According to rev-vdW-DF2, Cr3 Se8 Te1 (P$\bar{3}$m1, no. 164) has an average volume per atom of 21.7 Å³/atom.
According to mBEEF, Eu1 Ir1 Pt1 (Imma, no. 74) (remark: doubtful: it includes the strain energy of another functional's geometry) has a formation energy of -0.77 eV/atom.
At the LDA level, a tungsten dopant on a scandium site (WSc) (3-fold site) in Ga1 N3 Sc4 (P6$_{3}$/mmc, no. 194) (W doping level: 12.5%) shows a near-Fermi-level density of states (DOS, window half-width ≈ 0.4 eV) of 0.306 states/eV per atom.
At the r²SCAN level, a neutral vacancy on the gallium sublattice (VGa) in L21 TiFe$_{2}$Ga (32-atom host supercell) (remark: doubtful: the cell may not be fully relaxed) shows a total spin magnetic moment of the cell of 22.71 μ_B and a largest local spin magnetic moment μ$_{spin}$ of 2.546 μ_B.
According to GGA-PBEsol, As1 Cd3 Se3 Te5 Zn6 (Cm, no. 8) (middle pair) has a calculated width of the largest electronic gap close to E$_{F}$ of 0.489 eV and a calculated gap between the highest occupied and lowest unoccupied levels of 0.000 eV.
At the r2SCAN+SOC level, a neutral vacancy on the hafnium sublattice (VHf) (5-fold site) in B1 Hf2 N1 (Cmcm, no. 63) (32 atoms per supercell, pure elements as reference) (remark: doubtful: it includes the strain energy of another functional's geometry) shows a defect formation energy of 2.23 eV.
According to TASK, Pt substituting for Zn in orthorhombic ZnSiN2 (Pna21) (1 in 8) has a total spin magnetic moment of the cell of 1.998 μ_B and a largest local spin magnetic moment μ$_{spin}$ of 1.153 μ_B.
At the HSE level, the Co1 Ir2 Zn1(110) surface (P4mm, no. 99) (3.8 Å thick film) shows a calculated bandgap of 0.00 eV.